crystal & space group & functional & result \\
\hline
MnSe$_{5}$ & P2/m & r2SCAN+rVV10 shifted to the HSE06 gap & RI (long-wavelength limit) 5.03; ion-clamped dielectric constant 25.3; index of refraction n for 589 nm light 5.00; long-wavelength Δn 1.180; birefringence at 589 nm 0.442; direct absorption edge (α = 1 μm⁻¹) 0.81 eV \\
CuCoIrO6 & P-1 & r2SCAN+U & average volume of copper atoms by Bader partitioning 9.1 Å^3; average volume of cobalt atoms by Bader partitioning 6.9 Å^3; average volume of iridium atoms by Bader partitioning 10.3 Å^3; average volume of oxygen atoms by Bader partitioning 10.7 Å^3 \\
Gd$_{2}$Ni$_{3}$Si$_{5}$ & Ibam & r2SCAN & Si 3p PDOS per atom integrated over occupied states 2.9; DOS-weighted average of E − E$_{F}$ over occupied Si 3p states -4.18 eV \\
SrN & C2/m & r2SCAN & largest spin magnetic moment in an atom-centered sphere 0.25 μ_B \\
Cs$_{2}$SrU$_{2}$O$_{7}$ & I4/mmm & r2SCAN+U & average partial charge on cesium by Bader partitioning 0.84 e; average partial charge on strontium by Bader partitioning 1.67 e; average partial charge on uranium by Bader partitioning 2.79 e; average partial charge on oxygen by Bader partitioning -1.28 e \\
LaPt$_{2}$Al$_{5}$ & Immm & r2SCAN & optical reflectivity R at 450 nm 56 %; optical reflectivity R at 550 nm 57 %; optical reflectivity R at 633 nm 54 %; optical reflectivity R at 650 nm 53 % \\
Nb$_{2}$WCr & P4/mmm & r2SCAN & average volume of niobium atoms by Bader partitioning 15.2 Å^3; average volume of tungsten atoms by Bader partitioning 19.2 Å^3; average volume of chromium atoms by Bader partitioning 14.2 Å^3 \\
Tb$_{2}$Tl & Pmmn & r2SCAN & λ at the reflectance dip 410 nm; reflectance R(λ$_{dip}$) 40 % \\
LiTi$_{3}$O$_{6}$ & Cm & r2SCAN+U shifted to the HSE06 gap & RI (long-wavelength limit) 2.33; ion-clamped dielectric constant 5.42; index of refraction n for 589 nm light 2.39; long-wavelength Δn 0.342; birefringence at 589 nm 0.445; direct absorption edge (α = 1 μm⁻¹) 1.55 eV \\
SrSc4Ag5 & P4/mmm & r2SCAN & g(E$_{F}$) 0.68 per eV per atom \\
C$_{18}$H$_{34}$MgN$_{4}$O$_{14}$ & P$\bar{1}$ & r2SCAN+rVV10 & NN Mg–O separation 2.02 Å \\
WRu6Al5 & Cmmm & r2SCAN & average volume per atom 14 A^3/atom \\
SrMg$_{2}$Pd & Cmcm & r2SCAN & E$_{form}$ -0.4 eV/atom \\
RhPd$_{2}$Pt$_{6}$ & C2/m & r2SCAN & E$_{form}$ 0.0 eV/atom \\
EuZn2Si2 & I4/mmm & r2SCAN & color coordinate L* 77; CIELAB a* (+ red, − green) 0.00; b* coordinate in CIELAB colour space 1; chroma in the CIE L*a*b* colour space 1 \\
CsLiCeTe$_{3}$ & P2$_{1}$/m & r2SCAN+rVV10 & Li quadrupolar coupling magnitude 0.032 MHz; highest pure quadrupole resonance frequency of lithium 0.018 MHz \\
SrPdRuO$_{6}$ & P312 & r2SCAN & real part of the dielectric constant at a wavelength of 633 nm 4.5; imaginary part of the dielectric function at 633 nm 6.8 \\
BaHfAu$_{2}$Ga$_{2}$ & P$\bar{6}$m2 & r2SCAN & average partial charge on barium by Bader partitioning 1.32 e; average partial charge on hafnium by Bader partitioning 1.70 e; average partial charge on gold by Bader partitioning -1.32 e; average partial charge on gallium by Bader partitioning -0.19 e \\
La$_{2}$Rh$_{4}$CuP$_{3}$ & P$\bar{4}$m2 & r2SCAN & E$_{form}$ -1.1 eV/atom \\
La2PtCu & P21/m & r2SCAN & volume-specific absorption cross-section σ$_{abs}$/V of a small sphere in H₂O (400–700 nm) 23 μm²/μm³; volume-specific absorption cross-section σ$_{abs}$/V of a small sphere in H₂O (700–1350 nm) 6.6 μm²/μm³ \\
Rb$_{2}$CoMnS$_{4}$ & Fddd & HSE06 & calculated bandgap 0.7 eV \\
ZnC2O4N4H6 & Pc & r2SCAN+rVV10 & calculated direct band gap deformation potential ∂E$_{g}$,dir/∂ln V -1.01 eV; bulk modulus 25.2 GPa \\
Bi$_{3}$Mg$_{2}$Nb$_{3}$O$_{14}$ & R$\bar{3}$m & r2SCAN shifted to the HSE06 gap & RI (long-wavelength limit) 2.40; ion-clamped dielectric constant 5.77; index of refraction n for 589 nm light 2.52; long-wavelength Δn 0.139; birefringence at 589 nm 0.179; Abbe no. 15 \\
La$_{3}$Pd$_{7}$B$_{2}$ & R$\bar{3}$m & r2SCAN & unscreened Drude plasma energy 3.26 eV; smallest principal Drude plasma energy ħω_p 3.02 eV; first (lowest) plasmon energy 11.06 eV; quasi-static Q$_{LSPR}$ (−ε$_{1}$/ε$_{2}$) at 633 nm 0.04; percentage of solar radiation absorbed by an opaque slab 44 %; daylight transmittance of a 10 nm film 27 % \\